DFT results

Pd$_2$Pt$_7$AuAg in Cm, (010) biaxial strain, ε = +1% | DFT-PBEsol | density of states within about 0.4 eV of the Fermi level 1.292 states/eV per atom | energy relative to the unstrained cell 1.477 meV/atom | mean in-plane stress, positive in tension 1.449 GPa
RhPdIn2 in Fm-3m | rVV10 (remark: doubtful) | density of states within about 0.4 eV of the Fermi level 0.588 states/eV per atom
MgAgCd$_2$Te$_4$ in Ama2 | HSEsol | density of states within about 0.4 eV of the Fermi level 0.392 states/eV per atom
TiNbCu4Al2 in P4/mmm, +2% biaxial strain in the (001) plane, other dimensions held | DFT-r2SCAN | density of states within about 0.4 eV of the Fermi level 0.513 states/eV per atom | spin polarisation near the Fermi level 4.50 % | largest spin moment on one atom 0.758 μB | mean in-plane stress, positive in tension 5.770 GPa
Cu$_4$AlInS$_6$ in Cm, uniaxial strain ∥ [001]: -2% | DFT-r2SCAN | density of states within about 0.4 eV of the Fermi level 0.513 states/eV per atom | energy relative to the unstrained cell 1.833 meV/atom | uniaxial stress, positive in tension -1.530 GPa
Ca$_2$AuZn$_2$Sb$_3$ in P6$_3$/mmc, pressure: 0.5 GPa | DFT-PBEsol | density of states within about 0.4 eV of the Fermi level 0.128 states/eV per atom
ScAg$_2$O$_4$ in I4$_1$/a, uniaxial strain ∥ [001]: -1.5% | DFT-r2SCAN (remark: doubtful: the average over energy may be far from the value at the Fermi level itself, and can even change the other way) | density of states within about 0.4 eV of the Fermi level 0.501 states/eV per atom
trigonal Al6CoCu2Ir in P3m1 | DFT-PBEsol | density of states within about 0.4 eV of the Fermi level 0.286 states/eV per atom